First-principles data

Compound	Space group	System	Functional	Result	expt.
TiRu₂IrAl₂	Cmmm, no. 65	-	DFT-HSE06	electronic density of states near the Fermi level (within about 0.2 eV) 0.231 states/eV per atom	-
Lu₂PbI₂	R-3m, no. 166	-1.5% biaxial strain parallel to (0001)	optB88-vdW	electronic density of states near the Fermi level (within about 0.2 eV) 0.186 states/eV per atom; ΔE vs. the undeformed cell 3.275 meV/atom; mean in-plane stress σ_∥ (positive = tensile) -0.966 GPa	-
NiAu₂Sn₂	P-6m2, no. 187	-	DFT (LDA)	electronic density of states near the Fermi level (within about 0.2 eV) 0.382 states/eV per atom	-
HfNb₂S₆	P-31m, no. 162	-	r²SCAN+D3(BJ)	electronic density of states near the Fermi level (within about 0.2 eV) 0.540 states/eV per atom	-
Y₂Zn₆In	P-3m1, no. 164	-	DFT (LDA)	electronic density of states near the Fermi level (within about 0.2 eV) 0.592 states/eV per atom	-
titanium mononitride (TiN)	F-43m, no. 216	-	DFT (LDA)	electronic density of states near the Fermi level (within about 0.2 eV) 0.430 states/eV per atom; mean Fermi velocity ⟨v_F⟩ 5.098 10⁵ m/s; Voigt–Reuss–Hill shear modulus 87.32 GPa; modulus of elasticity (Hill average) 232.3 GPa; total energy with respect to the NaCl-type structure 421.5 meV/atom; Poisson's ratio (Hill) 0.330	TiN (Fm-3m): shear modulus = 210 GPa (polycrystal, 298 K), Young's modulus = 350 GPa, Poisson's ratio = 0.19 (polycrystal, 298 K)
NbVW₂	Fm-3m, no. 225	-	rev-vdW-DF2	electronic density of states near the Fermi level (within about 0.2 eV) 0.728 states/eV per atom; mean Fermi velocity ⟨v_F⟩ 6.311 10⁵ m/s	-
VW	Fd-3m, no. 227	+1.5% biaxial strain parallel to (111)	WC	electronic density of states near the Fermi level (within about 0.2 eV) 0.904 states/eV per atom; mean Fermi velocity ⟨v_F⟩ 5.083 10⁵ m/s	-
CuZn₂Ge	P6₃/mmc, no. 194	-	r²SCAN+rVV10	electronic density of states near the Fermi level (within about 0.2 eV) 0.311 states/eV per atom	-
Ca₂HfTaN₄	P2/m, no. 10	-	r²SCAN+rVV10	electronic density of states near the Fermi level (within about 0.2 eV) 0.184 states/eV per atom	-
YRu₂P₂	I4/mmm, no. 139	+2.25% [100]/[001] shear strain	DFT-r2SCAN	electronic density of states near the Fermi level (within about 0.2 eV) 0.356 states/eV per atom; ΔE vs. the undeformed cell 2.296 meV/atom; shear stress σ_s 2.102 GPa	-
Sn₃Si₆C	Imm2, no. 44	+3% biaxial strain parallel to (001)	TASK	electronic density of states near the Fermi level (within about 0.2 eV) 0.138 states/eV per atom	-